With DFT-r2SCAN, we obtain for Pt2AgIrCu4Al12 (Cm) (remark: doubtful: it includes the strain energy of another functional's geometry) an E<sub>form</sub> of -0.50 eV per atom. With DFT-r2SCAN, we obtain for Sr<sub>2</sub>CaMgCu<sub>4</sub>P<sub>4</sub> (C2/m, #12) a cell volume per atom of 18.7 Å³/atom. Calculations on Zr<sub>Ta</sub> (site 1 of 2) in Ta<sub>3</sub>V<sub>2</sub>CN<sub>4</sub> (P-6m2, #187) (substitution level 1/12) with DFT-r2SCAN yield a lattice parameter a of 2.901 Å, a cell parameter along the c axis of 13.92 Å, a mean distance between the dopant and its 6 nearest neighbours of 2.252 Å and a ΔV<sub>atom</sub>/V<sub>atom</sub> of 0.713 %. With TM, we obtain for a sheet of alpha-RuI<sub>3</sub> (R-3, #148) (3 monolayers) a vacuum work function of 5.34 eV. With DFT-r2SCAN, we obtain for Mn<sub>Sc</sub> in YSc<sub>2</sub>Pt<sub>9</sub> (P4/mmm, #123) (substitution level 1/4) a substitution energy E<sub>sub</sub> of 2.66 eV. Calculations on a neutral Co-on-Ni antisite in L10 CoNi (P4/mmm) (32-atom cell, Co-rich) with MACE-MPA-0 (machine-learned potential) yield a defect formation enthalpy ΔH<sub>f</sub> of 0.00 eV. With DFT (LDA), we obtain for the (11-20) Co<sub>5</sub>Cu<sub>2</sub> surface (R-3m, #166) (thickness t = 4.9 Å) a vacuum work function of 4.44 eV. Calculations on Lu<sub>Ca</sub> in CaV<sub>2</sub>O<sub>5</sub> (P2<sub>1</sub>/m, #11) (substitution level 1/4) with r2SCAN+D3(BJ) yield a substitution energy E<sub>sub</sub> of -0.37 eV. With DFT-r2SCAN, we obtain for O<sub>N</sub> (next to 6 W) in V<sub>2</sub>W<sub>3</sub>C<sub>2</sub>N<sub>3</sub> (P3m1, #156) (substitution level 1/12) a substitution energy E<sub>sub</sub> of 0.33 eV. Calculations on V<sub>Ge</sub><sup>×</sup> in Mn<sub>2</sub>CuGe (P4/mmm, #123) (32-site supercell) with r2SCAN+rVV10 yield an electronic density of states near the Fermi level (within about 0.4 eV) of 0.677 states/eV per atom, a degree of spin polarisation around E<sub>F</sub> of -38.70 % and a highest spin magnetic moment among all atomic sites of 3.602 μ_B. Calculations on Al<sub>Zn</sub> (site 2 of 2) in CdZnO<sub>2</sub> (P2, #3) (substitution level 1/6) with WC (remark: doubtful: it includes the strain energy of another functional's geometry) yield a substitution energy E<sub>sub</sub> of -3.81 eV. Calculations on the (110) IrRhZnAl surface (F-43m, #216) (thickness t = 10.5 Å) with DFT-HSE06 yield a calculated band gap of 0.00 eV. With DFT-PBEsol, we obtain for Se<sub>S</sub><sup>×</sup> in Be<sub>2</sub>Zn<sub>4</sub>SSe<sub>5</sub> (P3m1, #156) (48-atom cell, chemical potentials of the pure elements) a defect formation enthalpy ΔH<sub>f</sub> of 0.44 eV. With DFT (LDA), we obtain for TiCu<sub>8</sub> (I4/mmm, #139) an electronic density of states near the Fermi level (within about 0.4 eV) of 0.648 states/eV per atom. Calculations on the (110) MgY<sub>2</sub>F<sub>8</sub> surface (C2/m, #12) (thickness t = 11.0 Å) with mBEEF yield a calculated band gap of 6.91 eV. Calculations on Sb<sub>Ge</sub> (site 2 of 3) in Nb<sub>2</sub>W<sub>2</sub>Ge<sub>3</sub>Si<sub>5</sub> (Pmm2, #25) (substitution level 1/6) with rSCAN yield an electronic density of states near the Fermi level (within about 0.4 eV) of 0.260 states/eV per atom. Calculations on the (110) surface of La4CSe3 (P2/c) (10.7 Å film) with r2SCAN+D3(BJ) yield a vacuum work function of 2.34 eV. Calculations on the (100) SrCaAg surface (I4mm, #107) (thickness t = 9.5 Å) with DFT-r2SCAN yield a mean nearest-neighbour distance of 3.180 Å, a height difference between the highest and lowest nuclei in the film of 7.782 Å and a shortest interatomic distance d<sub>min</sub> of 3.043 Å. Calculations on a sheet of Hf<sub>2</sub>ZrS<sub>2</sub>Se<sub>4</sub> (C2/m, #12) (2 monolayers) with vdW-DF3-opt2 yield an ionization potential (IP) of 5.97 eV. With MACE-MPA-0 (machine-learned potential), we obtain for the (101) surface of Ir2PdGa3 (P4/mmm) (14.0 Å film) a surface energy σ of 1.50 J m⁻². With optB86b-vdW, we obtain for HfNbC (Cm, #8) an electronic density of states near the Fermi level (within about 0.4 eV) of 0.676 states/eV per atom. With vdW-DF2, we obtain for a neutral Pt-on-Al antisite (next to 6 Al, 2 Cu and 6 Ni) in PtNi4CuAl6 (P4mm) (24-atom cell, from the pure elements) (remark: doubtful: it includes the strain energy of another functional's geometry) a defect formation enthalpy ΔH<sub>f</sub> of 0.54 eV. Calculations on neutral interstitial Na (Na(i)) in UNa2Te2O10 (#12) (30-atom cell) with DFT-PBEsol yield a displacement d<sub>max</sub> of the most displaced host atom of 0.528 Å. Calculations on the (100) surface of Au2Zn3 (Fdd2) (9.2 Å film) with DFT-r2SCAN yield an electronic density of states near the Fermi level (within about 0.2 eV) of 0.299 states/eV per atom. Calculations on V<sub>3</sub>WAl<sub>2</sub>C<sub>2</sub> (P3m1, #156) with SOGGA yield a calculated band gap of 0.00 eV. Calculations on a neutral Se vacancy in AsSeCl (C2/m) (36-atom cell, from the pure elements) with DFT (LDA) (remark: doubtful: it includes the strain energy of another functional's geometry) yield a defect formation enthalpy ΔH<sub>f</sub> of 1.23 eV. With DFT-PBEsol, we obtain for Co substituting for Ir in MnFeIrAl (R3m) (1 in 8) (remark: doubtful) an electronic density of states near the Fermi level (within about 0.4 eV) of 0.700 states/eV per atom, a degree of spin polarisation around E<sub>F</sub> of -0.68 %, a net spin magnetisation per cell of 1.045 μ_B and a highest spin magnetic moment among all atomic sites of 2.764 μ_B. With DFT-PBEsol, we obtain for a (100) film of Mg4Pt2Ga3 (about 14 Å thick (on the ordered crystal's own axes)) a lattice parameter a of 4.249 Å, a unit cell dimension b of 5.513 Å, a mean nearest-neighbour distance of 2.629 Å and an out-of-plane distance between the outermost atoms of 12.18 Å. With DFT-r2SCAN, we obtain for Mo<sub>Zr</sub> in Sc<sub>3</sub>ZrSn<sub>2</sub>N<sub>2</sub> (P3m1, #156) (substitution level 1/4) a substitution energy E<sub>sub</sub> of 2.41 eV. With HISS, we obtain for a neutral H vacancy in Cs2PdH2 (Pnnm) (30-atom cell) (remark: doubtful: the result may have an error that comes from the set-up or the analysis) a highest spin magnetic moment among all atomic sites of 0.045 μ_B. Calculations on the (010) Ir<sub>7</sub>Rh<sub>3</sub> surface (C2/m, #12) (thickness t = 5.7 Å) with HSE03 (remark: doubtful: it includes the strain energy of another functional's geometry) yield a surface energy σ of 3.13 J m⁻². With DFT-r2SCAN, we obtain for N substituting for C (site 5 of 7) in Ti3TaNb3C7 (R3m) (14.3% N) a lattice parameter a of 3.116 Å, a cell parameter along the c axis of 53.45 Å, a mean distance between the dopant and its 6 nearest neighbours of 2.220 Å and a ΔV<sub>atom</sub>/V<sub>atom</sub> of -0.702 %.